Computed values

Formula  Space group  Case  Theory  μp (full-matrix-element calculation) [cm2/V·s]
LiKTe  No. 129  carriers: holes  full matrix elements in PBEsol, on HSE06's bands  12